First-principles data

crystal & symmetry & system & method & remark & result \\
\hline
AuSnBi & R-3m, #166 & - & rVV10 & without LO-TO splitting & highest zone-center phonon frequency 115 cm-1 \\
triclinic Li₂Al₂SeS₃ & P1 & P1 configuration, 58% heteroatomic pairs & GGA-PBEsol & doubtful: it relaxed to a cell whose proportions differ from the given one's by over 8% & mean electron effective mass 0.30 m_e \\
Zr$_6$RuC & P-1, #2 & constrained to the Zr$_6$RuO lattice & GGA-PBEsol & - & density of states within about 0.2 eV of the Fermi level 0.794 states/eV per atom \\
acetic acid (C$_2$H$_4$O$_2$) & Pna2$_1$, #33 & - & PBEsol+D3(BJ) & doubtful & hole mass (harmonic mean over directions) 4.481 m_e \\
CsCd4Bi3 & P4/mmm & +2.4% uniaxial strain along [110] & r²SCAN & - & mean transverse strain -0.873 % \\
ordered In$_{0.5}$Al$_{0.5}$P$_{0.75}$Sb$_{0.25}$ & Cm, #8 & - & WC & doubtful: it includes the strain energy of another functional's geometry & formation energy -0.28 eV/atom \\
Fe$_2$PtAu$_3$Ir$_2$ & Pmmm, #47 & -1.6% equibiaxial strain in (010) & GGA-PBEsol & - & lattice constant a 3.867 Å; lattice constant b 4.012 Å; lattice constant c 7.553 Å; density 18.16 g/cm³; mean distance to the nearest neighbour 2.692 Å; shortest distance from Au to its first shell of neighbours 2.690 Å \\
NbAg$_2$ & Immm, #71 & - & r²SCAN & - & lowest optical phonon at the zone centre (negative if imaginary) 85.60 cm⁻¹ \\